Simulation summary

Formula, Case, Method, Remark, Result
gas-phase reaction HfBr → Hf + Br, -, PBE0-D3(BJ), spin-orbit coupling is treated only roughly, Hf-Br distance to the leaving ligand in the reactant 2.442 Å; total Wiberg-Mayer bond order to the leaving ligand 1.25; relaxed force constant of the bond that breaks 203 N/m; Bader charge on the leaving ligand in the reactant -0.61 e; electronic dissociation energy to unrelaxed fragments 427 kJ/mol
"(Ca, Hf)-codoped w-GaN with Ca on 8.33% and Hf on 8.33% of cation sites", "(0001) film at -2% biaxial strain, one quasi-random Ga40Ca4Hf4N48 cell", r²SCAN+rVV10, -, mean Born effective charge of N (perpendicular to c) -2.68 e; mean Born effective charge of N (along c) -2.86 e